## Ta2RuAl3 (space group P63/mmc)
r2SCAN+SOC results
density of states N(E) averaged over approximately E_F ± 0.4 eV: 0.594 states/eV per atom

## caesium bromide, (101̄0)-oriented slab, about 13 Å thick
r²SCAN results
electron affinity: 0.44 eV